DFT results

* cubic SZn, substitutional P impurity at the Zn site (P<sub>Zn</sub>): r2SCAN meta-GGA local magnetic moment on the P atom in charge state -2, within its PAW sphere 0.33 μB